{"formula": "the gas-phase protolysis Ir(C2H4)2Cp + HCOOH → Ir(C2H4)2(HCOO) + CpH", "xc": "ωB97X-D3(BJ)", "r_Ir–O (new bond in product 1) [Å]": 2.15, "Mayer bond order between the newly bonded Ir and O atoms in the first product": 0.79, "charge on Ir in the first product from Hirshfeld population analysis [e]": 0.24, "length of the new hydrogen–carbon bond in the second reaction product [Å]": 1.11, "H–C Mayer bond order in the second product (new bond)": 0.92}
{"formula": "the reactant complex of the gas-phase ligand exchange Ir(acac)(CO)2 + Al(CH3)3 → Ir(CH3)(CO)2 + Al(acac)(CH3)2", "case": "singlet; acac: acetylacetonate", "xc": "ωB97X-D3(BJ)", "length of the Ir–O bond that is cleaved in the reaction [Å]": 2.06, "MBO of the Ir–O bond that breaks in the reaction": 0.73, "length of the Al–C bond that is cleaved in the reaction [Å]": 1.98, "MBO of the Al–C bond that breaks in the reaction": 1.03, "Ir-C bond distance (bond that forms during the reaction) [Å]": 3.37, "MBO of the Ir–C bond that forms in the reaction": 0.04}
{"formula": "intermediate of the gas-phase ligand exchange Ir(acac)(CO)2 + AlCl3 → IrCl(CO)2 + Al(acac)Cl2", "case": "singlet, with both the old and the new bonds; acac: acetylacetonate", "xc": "ωB97X-D3(BJ)", "length of the Ir–O bond that is cleaved in the reaction [Å]": 2.12, "MBO of the Ir–O bond that breaks in the reaction": 0.25, "length of the Al–Cl bond that is cleaved in the reaction [Å]": 2.48, "MBO of the Al–Cl bond that breaks in the reaction": 0.50, "Ir-Cl bond distance (bond that forms during the reaction) [Å]": 2.34, "MBO of the Ir–Cl bond that forms in the reaction": 0.59}
{"formula": "product complex of the gas-phase protolysis Ir(acac)(cod) + CH3OH → Ir(CH3O)(cod) + Hacac", "case": "singlet; Hacac: acetylacetone (enol), acac: acetylacetonate, cod: 1,5-cyclooctadiene", "xc": "ωB97X-D3(BJ)", "length of the Ir–O bond that is cleaved in the reaction [Å]": 2.14, "MBO of the Ir–O bond that breaks in the reaction": 0.24, "length of the H–O bond that is cleaved in the reaction [Å]": 4.12, "MBO of the H–O bond that breaks in the reaction": 0.00, "Ir-O bond distance (bond that forms during the reaction) [Å]": 2.00, "MBO of the Ir–O bond that forms in the reaction": 0.66}
{"formula": "transition state of the gas-phase ligand exchange Ir(acac)(CO)2 + SiH3N(CH3)2 → Ir(N(CH3)2)(CO)2 + SiH3OC(CH3)(CHC(CH3)(O))", "case": "singlet path, step 2 of 2; acac: acetylacetonate", "xc": "ωB97X-D3(BJ)", "length of the Ir–O bond that is cleaved in the reaction [Å]": 2.14, "MBO of the Ir–O bond that breaks in the reaction": 0.26, "length of the Si–N bond that is cleaved in the reaction [Å]": 3.08, "MBO of the Si–N bond that breaks in the reaction": 0.06, "Ir-N bond distance (bond that forms during the reaction) [Å]": 2.03, "MBO of the Ir–N bond that forms in the reaction": 0.61}
{"formula": "gaseous Ir(acac)(CO)2", "case": "acac: acetylacetonato", "xc": "PBE0-D3(BJ)", "Ir-L bond length (L bound through O) [Å]": 2.024, "Ir-L bond length (L bound through C) [Å]": 1.832, "IAO charge on the central Ir [e]": 0.55, "atoms-in-molecules (AIM) charge of the central Ir atom [e]": 0.84}
{"formula": "gas-phase formation of Ir(CH3O)(CO)3 and CH3CHCH2 from Ir(CH2CHCH2)(CO)3 and CH3OH by protonolysis", "xc": "ωB97X-D3(BJ)", "r_Ir–O (new bond in product 1) [Å]": 1.97, "Mayer bond order between the newly bonded Ir and O atoms in the first product": 0.71, "charge on Ir in the first product from Hirshfeld population analysis [e]": 0.04, "length of the new hydrogen–carbon bond in the second reaction product [Å]": 1.10, "H–C Mayer bond order in the second product (new bond)": 0.96}
{"formula": "an intermediate of the gas-phase ligand exchange Ir(acac)(CO)2 + Si2H6 → IrH(CO)2 + CH3C(O)CHC(CH3)OSiH2SiH3", "case": "singlet, whose only reacting bonds are the old Ir-O and the new Ir-H; acac: acetylacetonate", "xc": "ωB97X-D3(BJ)", "length of the Ir–O bond that is cleaved in the reaction [Å]": 2.07, "MBO of the Ir–O bond that breaks in the reaction": 0.72, "length of the Si–H bond that is cleaved in the reaction [Å]": 2.68, "MBO of the Si–H bond that breaks in the reaction": 0.07, "Ir-H bond distance (bond that forms during the reaction) [Å]": 1.61, "MBO of the Ir–H bond that forms in the reaction": 0.83}
{"formula": "gaseous IrOF2", "case": "name: difluorooxoiridium", "xc": "ωB97X-D3(BJ)", "interatomic distance d(Ir-O) [Å]": 1.653, "distance from central Ir to ligand F [Å]": 1.849, "angle F-Ir-F [degrees]": 118, "bond angle ∠(F–Ir–O) [degrees]": 121}
{"formula": "gaseous IrO2H2", "case": "name: dihydridodioxoiridium", "xc": "ωB97X-D3(BJ)", "distance from central Ir to ligand O [Å]": 1.708, "distance from central Ir to ligand H [Å]": 1.565, "angle H-Ir-H [degrees]": 86, "bond angle ∠(H–Ir–O) [degrees]": 108, "angle O-Ir-O [degrees]": 131}
{"formula": "gaseous Ir(thd)(CO)2", "case": "name: dicarbonyl(2,2,6,6-tetramethyl-3,5-heptanedionato)iridium", "xc": "ωB97X-D3(BJ)", "distance from central Ir to ligand O [Å]": 2.034, "distance from central Ir to ligand C [Å]": 1.847, "angle C-Ir-C [degrees]": 90, "minimum bond angle θ(C–Ir–O) [degrees]": 91, "maximum C-Ir-O angle [degrees]": 179, "angle O-Ir-O [degrees]": 88}
{"formula": "gaseous IrOF3⁺", "case": "doublet, cation of: trifluorooxoiridium", "xc": "ωB97X-D3(BJ)", "interatomic distance d(Ir-O) [Å]": 1.636, "distance from the Ir centre to the nearest ligand F atom [Å]": 1.807, "longest Ir–F distance from the central atom to a ligand [Å]": 1.826, "minimum bond angle θ(F–Ir–F) [degrees]": 89, "θ_max(F–Ir–F) [degrees]": 120, "minimum bond angle θ(F–Ir–O) [degrees]": 110}
{"formula": "gaseous Ir(O)H⁻", "case": "doublet, anion of: hydridooxoiridium", "xc": "ωB97X-D3(BJ)", "interatomic distance d(Ir-O) [Å]": 1.717, "interatomic distance d(Ir-H) [Å]": 1.607, "bond angle ∠(H–Ir–O) [degrees]": 124}
{"formula": "the gas-phase protolysis Ir(acac)(CO)2 + HI → IrI(CO)2 + Hacac", "case": "Hacac: acetylacetone (enol), acac: acetylacetonate", "xc": "ωB97X-D3(BJ)", "R_Ir–O (reacting bond in reactant 1) [Å]": 2.04, "Mayer bond order in reactant 1 of the Ir–O bond involved in the reaction": 0.94, "Ir Hirshfeld charge (first reactant) [e]": 0.09, "reacting H-I bond distance in reactant 2 [Å]": 1.61, "H-I Mayer BO (reacting bond, reactant 2)": 0.99}
{"formula": "the transition state of the gas-phase ligand exchange Ir(acac)(CO)2 + SiH(CH3)3 → IrH(CO)2 + Si(CH3)3(OC(CH3)(CHC(CH3)(O)))", "case": "singlet path, step 1 of 2; acac: acetylacetonate", "xc": "ωB97X-D3(BJ)", "length of the Ir–O bond that is cleaved in the reaction [Å]": 2.07, "MBO of the Ir–O bond that breaks in the reaction": 0.68, "length of the Si–H bond that is cleaved in the reaction [Å]": 1.64, "MBO of the Si–H bond that breaks in the reaction": 0.63, "Ir-H bond distance (bond that forms during the reaction) [Å]": 1.71, "MBO of the Ir–H bond that forms in the reaction": 0.35}
{"formula": "the product complex of the gas-phase protolysis Ir(acac)(CO)2 + N2H4 → Ir(NH2NH)(CO)2 + Hacac", "case": "singlet; Hacac: acetylacetone (enol), acac: acetylacetonate", "xc": "ωB97X-D3(BJ)", "length of the Ir–O bond that is cleaved in the reaction [Å]": 3.75, "MBO of the Ir–O bond that breaks in the reaction": 0.00, "length of the H–N bond that is cleaved in the reaction [Å]": 4.18, "MBO of the H–N bond that breaks in the reaction": 0.00, "Ir-N bond distance (bond that forms during the reaction) [Å]": 2.03, "MBO of the Ir–N bond that forms in the reaction": 1.29}
{"formula": "gaseous IrO2I⁺", "case": "doublet, cation of: iododioxoiridium", "xc": "ωB97X-D3(BJ)", "distance from central Ir to ligand O [Å]": 1.655, "interatomic distance d(Ir-I) [Å]": 2.456, "bond angle ∠(I–Ir–O) [degrees]": 111, "angle O-Ir-O [degrees]": 137}
{"formula": "gas-phase protolysis Ir(C2H4)2Cp + CH3OH → Ir(C2H4)2(CH3O) + CpH", "xc": "ωB97X-D3(BJ)", "r_Ir–O (new bond in product 1) [Å]": 1.92, "Mayer bond order between the newly bonded Ir and O atoms in the first product": 0.78, "charge on Ir in the first product from Hirshfeld population analysis [e]": 0.32, "length of the new hydrogen–carbon bond in the second reaction product [Å]": 1.11, "H–C Mayer bond order in the second product (new bond)": 0.92}
{"formula": "gas-phase ligand exchange Ir(hfac)(CO)2 + AlH3 → IrH(CO)2 + AlH2(hfac)", "case": "hfac: hexafluoroacetylacetonate", "xc": "ωB97X-D3(BJ)", "R_Ir–O (reacting bond in reactant 1) [Å]": 2.05, "Mayer bond order in reactant 1 of the Ir–O bond involved in the reaction": 0.88, "Ir Hirshfeld charge (first reactant) [e]": 0.10, "reacting Al-H bond distance in reactant 2 [Å]": 1.59, "Al-H Mayer BO (reacting bond, reactant 2)": 0.95, "q(Al) (Hirshfeld, second reactant) [e]": 0.49}
{"formula": "gaseous Ir(hfac)(CO)2⁻", "case": "doublet, anion of: dicarbonyl(hexafluoroacetylacetonato)iridium", "xc": "ωB97X-D3(BJ)", "distance from central Ir to ligand O [Å]": 2.029, "distance from central Ir to ligand C [Å]": 1.837, "angle C-Ir-C [degrees]": 91, "minimum bond angle θ(C–Ir–O) [degrees]": 89, "maximum C-Ir-O angle [degrees]": 180, "angle O-Ir-O [degrees]": 90}
{"formula": "gas-phase formation of Ir(HCOO)(CO)3 and HCl from IrCl(CO)3 and HCOOH by protonolysis", "xc": "ωB97X-D3(BJ)", "r_Ir–O (new bond in product 1) [Å]": 2.04, "Mayer bond order between the newly bonded Ir and O atoms in the first product": 0.55, "charge on Ir in the first product from Hirshfeld population analysis [e]": 0.06, "length of the new hydrogen–chlorine bond in the second reaction product [Å]": 1.28, "H–Cl Mayer bond order in the second product (new bond)": 0.99}
{"formula": "gas-phase oxygen transfer Ir(acac) + N2O → IrO(acac) + N2", "case": "acac: acetylacetonate", "xc": "ωB97X-D3(BJ)", "r_Ir–O (new bond in product 1) [Å]": 1.70, "Mayer bond order between the newly bonded Ir and O atoms in the first product": 2.07, "charge on Ir in the first product from Hirshfeld population analysis [e]": 0.32}
{"formula": "gaseous IrO2Cl⁺", "case": "doublet, cation of: chlorodioxoiridium", "xc": "ωB97X-D3(BJ)", "distance from central Ir to ligand O [Å]": 1.651, "interatomic distance d(Ir-Cl) [Å]": 2.128, "bond angle ∠(Cl–Ir–O) [degrees]": 116, "angle O-Ir-O [degrees]": 128}
{"formula": "gaseous Ir(acac)⁺", "case": "doublet, cation of: (acetylacetonato)iridium", "xc": "ωB97X-D3(BJ)", "distance from central Ir to ligand O [Å]": 1.914, "angle O-Ir-O [degrees]": 100}